Mo4ZrHfO16 (space group C2, no. 5), +1% biaxial strain in the (001) plane | SCAN | median energy of the optical transitions: 6.893 eV
Cd4Rh3Ru3Cr2 (space group Pmmm, no. 47) | GGA-PBEsol | volume: 15 Å³/atom
YbH4As2 (space group I41/amd, no. 141) | GGA-PBEsol (remark: 4f levels left out) | theoretical smallest direct gap: 1.482 eV
GaCa2AgS4 (space group Pmn21, no. 31) | GGA-PBEsol (remark: doubtful) | hole mass (harmonic mean over directions): 3.756 m_e
Co3Ni (space group R-3m) | AM05 | density of states within about 0.2 eV of the Fermi level: 1.103 states/eV per atom | mean Fermi velocity: 3.020 10⁵ m/s | spin polarisation near the Fermi level: -71.10 % | largest spin moment on one atom: 1.595 μB
InSbSSe2 (space group P3m1, no. 156), +1% uniaxial strain along [11-20], other dimensions held | M05-2X | theoretical smallest direct gap: 2.867 eV | median energy of the optical transitions: 5.873 eV
Hf2Si3Ge (space group Amm2) | r²SCAN | density of states within about 0.2 eV of the Fermi level: 0.240 states/eV per atom
AlScSi2 (space group P-3m1, no. 164), on the lattice of YAlSi2 | PET-OMat-S (machine-learned potential) | shear modulus (Hill average): 21.32 GPa | Young's modulus (Hill average): 56.91 GPa | elastic constant C11: 100.2 GPa | elastic constant C12: 65.29 GPa | elastic constant C13: 31.18 GPa | elastic constant C33: 76.76 GPa